Computed values

cubic Al1 Li1 Rh2 in Fm-3m by DFT (PBEsol) → electronic density of states near the Fermi level (within about 0.2 eV) 0.704 states/eV per atom, Fermi velocity averaged over the Fermi surface 5.456 10⁵ m/s
rhombohedral Cu1 Sb1 Sn2 in R-3m, on the lattice of AuSn2Sb by DFT (PBEsol) → electronic density of states near the Fermi level (within about 0.2 eV) 0.524 states/eV per atom, Fermi velocity averaged over the Fermi surface 8.689 10⁵ m/s, free-carrier plasma energy averaged over all directions 7.743 eV, Drude plasma energy ħω_p along the c axis 8.625 eV, direction-averaged ρλ 8.957 10⁻¹⁶ Ω m², resistivity–mean free path product in the basal plane 9.732 10⁻¹⁶ Ω m²